Simulation summary

Nb-site W (W(Nb)) (5-fold site) in Ba2Nb5O9 (space group P4/mmm, no. 123) (substituted fraction x = 1/10) was studied in r²SCAN, where its unit-cell edge length a equals 4.171 Å, its unit cell dimension c equals 12.21 Å, its average distance from the impurity site to the 5 nearest atoms equals 2.076 Å and its relative change in volume per atom equals -0.698 %.
Au3Sb2 (space group Ibam) was studied in SOGGA11, where its N(E) within ~0.4 eV of EF equals 0.403 states/eV per atom.
Within LAK, Rb2MgCrH6 (space group P-3m1, no. 164) is found to have a volume per atom of 16 Å3/atom.
Within MACE-MPA-0 (machine-learned potential), a neutral vacant Pd site (Va(Pd)) in BaPdGe2 (space group R-3m, no. 166) (52-atom supercell, elemental reference states) is found to have a formation enthalpy of 1.7 eV.